First-principles data

formula	symmetry	system	functional	calculated band gap [eV]
ordered Ba$_{0.5}$Sr$_{0.5}$ZrO$_{3}$	Amm2	-1.2% uniaxial strain along [001]	AM05	3.20
InGa$_{2}$BN$_{4}$	P3m1	-	DFT-PBE	0.73